DFT results

Task: estimate the PBE0-D3(BJ)//ωB97X-D3(BJ) result for the gas-phase dissociation AlMe(OiPr) → AlMe + OiPr (remark: not checked against measurements).
Answer: bond dissociation energy at 0 K 3.40 eV

Task: estimate the r2SCAN+rVV10 result for the reaction Ge2H6(g) → GeH3* + GeH3* (dissociative adsorption) at the two atoms of one dimer (bare Si and bare Si) on Si0.25Ge0.75(001)-2×1 with co-adsorbed H on surrounding sites (2.51 nm² simulation cell) (remark: one random arrangement of the alloy).
Answer: zero-point vibrational energy (ZPVE) correction to the barrier height, measured from the adsorbed state -0.05 eV, change in the transition-state energy on including ZPE, versus separated reactants -0.04 eV and ZPE shift of the initial-state adsorption energy (before reaction) 0.01 eV

Task: estimate the DFT (r2SCAN) result for an O atom (bonded to 2 In, 1 Ga and 1 Zn; 3.88 Å from the defect) at an O vacancy holding one H (charge +1; as H on metal; the missing O was bonded to 4 In; nearest metals In at 2.0 Å, In at 2.3 Å, In at 2.4 Å, In at 2.4 Å and In at 3.4 Å) in amorphous In-Ga-Zn oxide (In:Ga:Zn = 3:1:2) (remark: such values missed their lab check; a learned potential made the glass; the structure isn't a minimum in HSE06; includes a lasting rearrangement of the glass).
Answer: ¹⁷O QCC (C_Q) 3.75 MHz and η (EFG) 0.57

Q: What does HSE06 on r2SCAN geometries give for a Ga atom (bonded to 5 O at 1.85 to 2.31 Å) in a-In–Ga–Zn–O with cation ratio In:Ga:Zn = 4:2:3 (defect-free, melt-quenched sample 6) (remark: such values missed their lab check; a learned potential made the glass)?
A: The gallium-71 quadrupolar coupling C_Q is 17.5 MHz.

Task: estimate the transition-state theory on HSE06-D3(BJ)//r2SCAN+rVV10 result for trimethylaluminium adsorbed on a full inhibitor layer of acetic acid (bound by AcOH + OH* → C2H3O2* + H2O; 3.4 per nm²), less one molecule per cell, on amorphous SiO2 with 4.1 OH/nm² (1.45 nm² periodic slab model) (remark: not checked against measurements; one patch of a glass that a learned potential made; the slab has a lower form; with estimated vibrations).
Answer: Arrhenius parameter Ea of molecular desorption at 250 °C 1.03 eV, log10(k_des/s⁻¹) for molecular desorption at 150 °C 6.2, log10(k_des/s⁻¹) for molecular desorption at 250 °C 8.6 and log10(k_des/s⁻¹) for molecular desorption at 350 °C 10.2

Q: What does RPBE//rev-vdW-DF2 give for the reaction TaCp(CO)2* → TaCp(CO)* + CO* on Si-terminated TaSi2(10-12) (remark: this method puts whole depositions too far uphill; the surface itself rearranges)?
A: The ΔE_rxn (species adsorbed separately) is -0.33 eV.

Q: What does LAK give for YIr2Si2 (space group I4/mmm) (r2SCAN structure)?
A: The average carrier speed at the Fermi level is 7.08 ×10⁵ m/s.

Q: What does DD-PBE0 on HSE06 geometries give for a zirconium substitutional on aluminum in sapphire (Al2O3) (charge 0, spin 1/2, about C1 symmetry, nucleus: O with 3 Al at 1.83 to 1.99 Å and 1 Zr at 2.19 Å, 2.19 Å from the atom with the most spin)?
A: The ¹⁷O isotropic hyperfine coupling constant is -6.27 MHz, the ¹⁷O axial hyperfine parameter b with A∥ = a + 2b is -3.27 MHz, the ¹⁷O nuclear quadrupole coupling e²Qq/h is 2.74 MHz and the net unpaired spin inside the atomic Voronoi polyhedron is 0.038 electrons.

Q: What does r2SCAN+rVV10 give for the ligand transfer F* + AlH(CH3)2 → H* + AlF(CH3)2, which hands H to the added Al atom (originally bonded to 5 F) on α-AlF3(01-12) with one extra AlF3 formula unit (in-plane supercell area: 1.92 nm2)?
A: The zero-point energy change upon adsorption prior to reaction is 0.12 eV and the difference in zero-point vibrational energy between the separated products and the separated reactants is 0.03 eV.

Task: estimate the ωB97M-V//ωB97X-D3(BJ) result for the MoO2(CH3)F···Al(CH3)2F product complex formed by gas-phase ligand exchange between MoO2F2 and Al(CH3)3 (multiplicity = 1) (remark: not checked against measurements).
Answer: relative enthalpy at 298 K (vs. separated reactants) -188.6 kJ/mol

Q: What does LAK give for Pd4Y3 (space group R-3) (crystal structure from r2SCAN)?
A: The resistivity–mean free path product for transport along a, constant-λ approximation is 26.7 ×10⁻¹⁶ Ω m², the ρλ along the c axis at constant λ is 24.5 ×10⁻¹⁶ Ω m² and the resistivity scaling figure of merit ρλ (constant-λ approximation, from orientation-averaged σ) is 25.9 ×10⁻¹⁶ Ω m².

Q: What does r2SCAN+rVV10 give for the reaction C5H5* → C5H4* + H* (ligand's decomposition on a metal; following CpH → C5H5* + H) on clean Rh(111) (0.99 nm² simulation cell) (remark: r2SCAN+rVV10's magnetism here may be an artefact)?
A: The transition-state interatomic distance of the C–H bond broken in the reaction is 1.70 angstrom and the νi(TS), lower bound is 828 cm^-1.

Task: estimate the PBE0-D3(BJ)//ωB97X-D3(BJ) result for the gas-phase ion-pair formation e⁻ + Si(allyl)H3 → SiH3⁻ + allyl⁺ + e⁻ (remark: not checked against measurements).
Answer: 0 K thermochemical threshold energy 9.75 eV

Task: estimate the LAK on r2SCAN geometries result for an O atom (neighbours Ga at 1.87 Å (which has 4 O), Zn at 1.98 Å (4 O), Ga at 2.21 Å (4 O), Zn at 2.21 Å (4 O), Zn at 2.49 Å (5 O); 2.88 Å from the defect) at an O vacancy (charge +1; the missing O was bonded to 1 Ga and 2 Zn; nearest metals Zn at 1.8 Å, Ga at 1.8 Å, Ga at 2.8 Å, Zn at 2.9 Å and Zn at 3.4 Å) in a-In–Ga–Zn–O with cation ratio In:Ga:Zn = 1:3:6 (remark: a learned potential made the glass; it may ionize in a larger cell; this form is never the stable one in HSE06).
Answer: spin-up minus spin-down s-electron count in the atomic PAW sphere 0.007 electrons and l = 1 projected spin population in the atom's PAW augmentation sphere 0.036 electrons

Q: What does DFT (PBEsol) give for a rock-salt MgO supercell with 4 of its 16 Mg atoms replaced by Be (one quasi-random cell, (111) film clamped to the lattice of VN, space group P1, pseudocubic axes a ≤ b ≤ c, single domain at 0 K and fixed strain) (remark: not checked against measurements; for one orientation of the dopants; r2SCAN+rVV10 misses the rise in permittivity seen in real (Be,Mg)O films)?
A: The out-of-plane dielectric constant between fields of ±1 MV/cm is 10.7, the induced polarization along the film normal at E = 1 MV/cm (stiffer bias polarity) is 0.85 μC cm⁻² and the out-of-plane energy storage density at 1 MV/cm (stiffer polarity) is 0.42 J/cm³.

Q: What does B3LYP-D4/C-PCM give for the first transition state in the aqueous oxidation of the Si-H bond of SiH(SiH3)2-H (a cluster model of silicon) by HO2⁻ (3 further explicit waters, etchant at 1 mol/L, multistep oxidation; at this point: Si-O forms)?
A: The Si(central)–H(leaving) bond length is 1.535 angstrom, the magnitude of the unstable-mode frequency is 70 cm^-1, the length of the partially formed Si-O bond is 2.194 angstrom and the angle between the forming bond and the leaving-group bond is 175 degrees.

Q: What does ωB97M-V//ωB97X-D3(BJ) give for dissociative electron attachment to gas-phase Ga(AsH3) giving Ga⁻ + AsH3 (remark: not checked against measurements; an atom's spin-orbit lowering may be too small)?
A: The 0 K thermochemical threshold energy is -0.09 eV.

Task: estimate the PBE0-D3(BJ)//ωB97X-D3(BJ) result for the gas-phase dissociative electron attachment e⁻ + Se(OEt)2 → Se(OEt) + OEt⁻ (remark: not checked against measurements).
Answer: 0 K thermochemical threshold energy 0.79 eV

Q: What does ωB97M-V//PBE0-D3(BJ) give for gaseous BiF2?
A: The ground-state multiplicity is 2.

Q: What does transition-state theory on r2SCAN+rVV10 with PBEsol's prefactor give for an Mo adatom at a close-packed step on Mo(110) with Co at alternate step-edge sites (remark: this method missed its lab check on barriers; the added element's arrangement is assumed)?
A: The hopping rate per path along the step edge, at its foot, at 25 °C is 1.8 s⁻¹, the hopping rate per path along the step edge, at its foot, at 100 °C is 520 s⁻¹, the hopping rate per path along the step edge, at its foot, at 250 °C is 330000 s⁻¹ and the hopping rate per path along the step edge, at its foot, at 400 °C is 1.2e+07 s⁻¹.

Task: estimate the DFT (r2SCAN) result for the Σ9 (221)[1-10] symmetric tilt grain boundary in CsCl-type NiAl doped with interstitial nitrogen (solute coverage 1.35 atoms/nm²) (remark: not checked against measurements; a lower structure may exist).
Answer: segregation energy at the most favourable site relative to the corresponding bulk NiAl site, negative if bound -1.35 eV

Q: What does DFT (r2SCAN) give for an O atom (bonded to 3 In and 1 Zn; 3.43 Å from the defect) at an O vacancy (charge +2; the missing O was bonded to 2 In and 1 Ga; nearest metals In at 2.0 Å, In at 2.2 Å, Ga at 2.3 Å, In at 3.6 Å and Zn at 3.8 Å) in amorphous In-Ga-Zn oxide (In:Ga:Zn = 10:1:1) (remark: such values missed their lab check; a learned potential made the glass; includes a lasting rearrangement of the glass)?
A: The ¹⁷O QCC (C_Q) is 4.52 MHz and the η (EFG) is 0.35.

Task: estimate the rev-vdW-DF2//r2SCAN+rVV10 result for the etch step *Sn + *OH + HCl(g) → *Sn-Cl + H2O(g) (HCl turning OH into H2O) on hydroxylated rutile SnO2(110), with 4.7 terminal OH and 4.7 bridging OH per nm² (in-plane supercell area: 1.29 nm2) (remark: not checked against measurements; sensitive to the slab's thickness).
Answer: energy of the separated products relative to the separated reactants -0.35 eV and energy of reaction at the most favorable site found, from isolated reactants to desorbed products -0.36 eV

Q: What does DFT (PBEsol) give for wz-AlN with a cation-site In concentration of 8.33% ((0001) film, biaxial strain ε = +3%, one quasi-random cation arrangement in an Al44In4N48 cell) (remark: the same calculation in HSE06 missed its lab check)?
A: The computed band-gap energy (counting any defect levels) is 2.9 eV.

Task: estimate the r2SCAN-D4//ωB97X-D3(BJ) result for the reaction RuOBr(g) → RuBr(g) + O(g) (remark: not checked against measurements; a ground state's spin is unsure).
Answer: bond dissociation energy at 0 K 5.15 eV

Q: What does HSE06 + transition-state theory with a kT/h prefactor give for a Ge dangling bond with three Ge back-bonds in the near-interface region of Ge(001) covered by GeO2 (1.5 Å into the Ge from interface 2, total charge 0, reaction: Ge• + HF → Ge-F + H) (remark: one path at one site in one model; the released atom ends up bonded, not free; more than one step, with one saddle converged; the reactants have a lower arrangement; not checked against measurements)?
A: The log₁₀ of the forward reaction rate (s⁻¹) including zero-point energy at 125 °C is -1.8 and the log₁₀ of the forward reaction rate (s⁻¹) including zero-point energy at 400 °C is 4.4.

Task: estimate the HSE06 ΔSCF on r2SCAN+rVV10 geometries result for a surface Si atom (bonded to 3 Si, and to N of the adsorbate; 0.3 Å below the adsorbate-free surface's top heavy atom; one of 2 alike) beside reacted N2H4 (split into 2 × NH2 (on Si)) on Si(100)-p(2×2) (clean, buckled dimers) (coverage = 0.85/nm2) (remark: other products may be lower).
Answer: BE(Si 2p3/2) relative to E_vac of the surface prior to adsorption (single-line experimental calibration) 104.70 eV and Si 2p3/2 chemical shift referenced to the substrate's own Si 2p3/2 line 0.41 eV

Q: What does transition-state theory on r2SCAN+rVV10 give for Mo(CO)6 adsorbed on a full inhibitor layer of isopropanol (bound by iPrOH → C3H7O* + ½ H2; 4.0 per nm²), less one molecule per cell, on clean W(110) (at a gas pressure of 10 Pa, in a 1.48 nm² simulation cell) (remark: not checked against measurements; it binds more strongly between the inhibitors; with estimated vibrations)?
A: The log10 of the fractional coverage of physisorbed or chemisorbed intact molecules in equilibrium with the gas at 250 °C, not counting reactions is -10.8.

Task: estimate the DFT (r2SCAN) result for diffusion of the Ge_{Cu}-V_{Cu} complex in Cu (path: the lowest for long-range travel) (remark: a rival form or path lies close; the same calculation in PBEsol missed its lab check).
Answer: migration volume (positive if pressure raises the barrier) 2.0 Å3, lowest slope of migration energy vs. tensile biaxial strain in the (111) plane among hop orientations -29 meV/%, strain derivative of the migration barrier for biaxial strain in the (111) plane (tensile positive), maximum over orientations -21 meV/%, lowest (signed) strain coefficient of the migration energy among orientations, under uniaxial tension along [100] -56 meV/% and highest change in migration barrier per unit tensile strain over all orientations, uniaxial stress along [100] 23 meV/%

Q: What does PW6B95-D3(BJ)//ωB97X-D3(BJ) give for the ligand redistribution SiCl4(g) + AlH(CH3)2(g) → SiHCl3(g) + Al(CH3)2Cl(g) (remark: not checked against measurements)?
A: The ΔHTS (298 K, singlet, step 1 of 2, vs. separated reactants) is -7.3 kJ/mol.

Q: What does r2SCAN-D4/SMD//B3LYP-D4 with no outer waters and a literature proton hydration energy give for the acid ionization of [In(NH3)2(H2O)4]³⁺ in water to H⁺ and the conjugate base [In(NH3)2(OH)(H2O)3]²⁺ (remark: the same calculation in ωB97M-V/SMD missed its lab check; the method's mean absolute error on like measurements is 4.0 log units)?
A: The ionisation constant pKa at 25 °C is 1.1.

Q: What does r2SCAN-D4//ωB97X-D3(BJ) give for the gas-phase dissociative electron attachment e⁻ + Sb(CF3) → Sb + CF3⁻ (remark: not checked against measurements)?
A: The 0 K thermochemical threshold energy is 0.46 eV.